{"formula": "SrSn2Sb2", "sg": "#166", "xc": "HSE06 with spin-orbit coupling", "bandgap calculated using HSE06 with SOC [eV]": 0.00, "E_inv (HSE06, negative for inverted bands) [eV]": -0.09, "HSE06 topological band gap [eV]": 0.00}
{"formula": "Sr4Bi3Te", "sg": "Im-3m", "xc": "r2SCAN+rVV10", "ΔHf [eV atom⁻¹]": -1.08}